{"compound": "Na₂Si₂O₅ in the amorphous state", "system": "reaction Na-O + HF → Na-F + H-O of one molecule with one Na-O bond, at one 2.55 Å bond picked for a low transition state, with the attacked Na bonded to 5 O, and the leaving O to 1 Si and 3 Na at angles of 84°, 89° and 161° to the bond, in the product", "method": "r2SCAN+rVV10", "remark": "a learned potential made the glass; other bonds change too; the molecule falls apart with no barrier; the attacked bond doesn't fully break", "distance from the attacked Na to the leaving O [Å]": 3.01, "distance from the attacked Na to the molecule's F [Å]": 2.32, "distance from the molecule's F to the transferred H [Å]": 1.40, "distance from the leaving O to the transferred H [Å]": 1.04}